{"compound": "RuPoBr6", "space_group": "P2/c", "method": "r2SCAN+rVV10", "cell volume per atom [Å³/atom]": 31.0}